DFT results

Crystal	Case	Functional	Remark	Result
wurtzite AlN with Mg on 25% of the cation sites and Zr on 25% of the cation sites, with the dopants confined to every second basal plane	stress-free, Al24Mg12Zr12N48 cell, uniform polarization reversal through the layered hexagonal structure	r²SCAN+rVV10	-	transition-state cell volume normalised by the number of cation sites 23.23 Å^3; ratio of lattice constants c/a at the transition state 1.255; computed bandgap energy (at the transition state) 1.98 eV
wurtzite GaN with Gd on 33.3% of the cation sites	(0001) film at +1% biaxial strain, one quasi-random Ga32Gd16N48 cell, lowest unconstrained path found for polarization reversal in 48 formula units	r²SCAN+rVV10	4f levels left out	transition-state cell volume normalised by the number of cation sites 27.59 Å^3; ratio of lattice constants c/a at the transition state 1.567; computed bandgap energy (at the transition state) 1.81 eV
ZB Al0.75Sc0.25N containing 8.33% magnesium and 8.33% zirconium (cation basis)	fully relaxed, single Al28Sc12Zr4Mg4N48 SQS	r²SCAN+rVV10	-	V/N_cation 23.85 Å^3
orthorhombic HfO2 (Pbcn, nonpolar) with cation substitution levels of 3.12% La and 3.12% Y and a compensating O-site vacancy fraction of 1.56%	fully relaxed, single Hf30LaYO63 SQS	r²SCAN+rVV10	-	V/N_cation 36.58 Å^3
layered hexagonal phase of AlN containing zinc at 16.7% and silicon at 16.7% of the cation sites, constrained to stay flat	lattice-matched in plane to wurtzite (0001), biaxially strained by +3%, one SQS supercell (Al32Zn8Si8N48)	r²SCAN+rVV10	-	V/N_cation 19.20 Å^3; c/a ratio 1.364; mean in-plane stress (tensile positive) -12.1 GPa
antipolar orthorhombic (Pbca) HfO2 with Tb on 18.8% of the cation sites and compensating vacancies on 4.69% of the O sites	stress-free, one quasi-random Hf26Tb6O61 cell	r²SCAN+rVV10	a more distorted form of the stress-free antipolar phase is lower	V/N_cation 34.21 Å^3
layered hexagonal phase of ZnO containing lithium at 16.7% and aluminum at 16.7% of the cation sites, constrained to stay flat	fully relaxed, single Zn32Li8Al8O48 SQS	r²SCAN+rVV10	-	V/N_cation 21.32 Å^3; c/a ratio 1.260
polar orthorhombic Hf0.5Zr0.5O2 (S.G. 29, Pca21), 3.12% O site vacancies, uncompensated	(001) film, -2% biaxial strain, one Hf16Zr16O62 SQS	r²SCAN+rVV10	-	V/N_cation 32.49 Å^3; ⟨δ_polar⟩ of the anions from fluorite sites 0.317 angstrom; mean in-plane stress (tensile positive) -9.9 GPa
selenium-substituted ZnO in the layered hexagonal structure held planar, with 2.08% of anion sites occupied by Se	Zn48O47Se supercell, zero stress	r²SCAN+rVV10	-	V/N_cation 22.82 Å^3; c/a ratio 1.312
Pca2₁ Hf0.5Zr0.5O2 with Mg on 6.25% and Ta on 12.5% of the cation sites	unstressed, one Hf13Zr13Ta4Mg2O64 SQS, uniform polarization inversion, SA-type oxygen displacement across the cation planes, Pbcm structure on the path	r²SCAN+rVV10	-	transition-state cell volume normalised by the number of cation sites 32.31 Å^3; computed bandgap energy (at the transition state) 3.57 eV
polar orthorhombic (Pca21) Hf0.5Zr0.5O2 with Sc on 12.5% of the cation sites and compensating vacancies on 3.12% of the O sites	clamped to the polar phase's (001) plane at 0% biaxial strain, in its own lowest orientation, one quasi-random Hf14Zr14Sc4O62 cell	r²SCAN+rVV10	-	V/N_cation 33.44 Å^3; mean in-plane stress (tensile positive) 0.0 GPa
ZB GaN containing 25% magnesium and 8.33% molybdenum (cation basis)	fully relaxed, single Ga32Mg12Mo4N48 SQS	r²SCAN+rVV10	-	V/N_cation 23.77 Å^3